With HSE06+D3(BJ), we obtain for 1T-titanium disulfide (+3.6% shear deformation between [1-100] and [11-20]) (remark: without LO-TO splitting) a highest-frequency Γ mode without LO–TO splitting of 415 cm-1.

With HSE06, we obtain for SnGeSi (P3m1) (+1% biaxial strain in the (0001) plane) (remark: without LO-TO splitting) a highest-frequency Γ mode without LO–TO splitting of 461 cm-1.

With PBEsol, we obtain for AlWO4 (C2/m, no. 12) ((001)-plane biaxial strain: +1%) (remark: without LO-TO splitting) a highest-frequency Γ mode without LO–TO splitting of 864 cm-1.

With r²SCAN, we obtain for RuTi2Si2 (Immm, no. 71) ((001)-plane biaxial strain: +0.8%) (remark: without LO-TO splitting) a highest-frequency Γ mode without LO–TO splitting of 488 cm-1.

With PET-OMAD-S (machine-learned potential), we obtain for ZnCd6S2Se5 (R3m, no. 160) (remark: without LO-TO splitting) a highest-frequency Γ mode without LO–TO splitting of 282 cm-1.

Calculations on TlAgGeF6 (P312, no. 149) ((0001)-plane biaxial strain: -4.5%) with PBEsol (remark: without LO-TO splitting) yield a highest-frequency Γ mode without LO–TO splitting of 572 cm-1.

With PET-OMat-S (machine-learned potential), we obtain for V3AuCu (I4mm) (remark: without LO-TO splitting) a highest-frequency Γ mode without LO–TO splitting of 303 cm-1.

With PBEsol, we obtain for SnInSb (F-43m, no. 216) (cell parameters taken from AgSnSb) (remark: without LO-TO splitting) a highest-frequency Γ mode without LO–TO splitting of 150 cm-1.

Calculations on ordered Cd0.25Hg0.25Zn0.5Se (P3m1, no. 156) (pressure: 6 GPa) with PET-OMat-S (machine-learned potential) (remark: without LO-TO splitting) yield a highest-frequency Γ mode without LO–TO splitting of 246 cm-1.

Calculations on AlGa5Sb6 (P3m1, no. 156) with PBEsol (remark: without LO-TO splitting) yield a highest-frequency Γ mode without LO–TO splitting of 319 cm-1.

With PBEsol, we obtain for PbSi4C5 (I-4, no. 82) (remark: without LO-TO splitting) a highest-frequency Γ mode without LO–TO splitting of 808 cm-1.

Calculations on Sn2Li2AgCsS4 (Cm, no. 8) (cell parameters taken from CsKLi2Sn2S4) with HSE06 (remark: without LO-TO splitting) yield a highest-frequency Γ mode without LO–TO splitting of 467 cm-1.

Calculations on CdLi2Cl2Br2 (Cmmm, no. 65) (cell parameters taken from Li2MgCl2Br2) with r²SCAN (remark: without LO-TO splitting) yield a highest-frequency Γ mode without LO–TO splitting of 313 cm-1.

Calculations on I2Br (C2, no. 5) with HSE06+D3 (remark: doubtful: it relaxed to a cell whose proportions differ from the given one's by over 8%; without LO-TO splitting) yield a highest-frequency Γ mode without LO–TO splitting of 179 cm-1.

Calculations on HfTi2Sb (P4/mmm, no. 123) with PBEsol (remark: without LO-TO splitting) yield a highest-frequency Γ mode without LO–TO splitting of 226 cm-1.

Calculations on Mg3BN3 (P4/mmm) (+2% uniaxial strain along [001], other dimensions held) with PBEsol (remark: without LO-TO splitting) yield a highest-frequency Γ mode without LO–TO splitting of 1724 cm-1.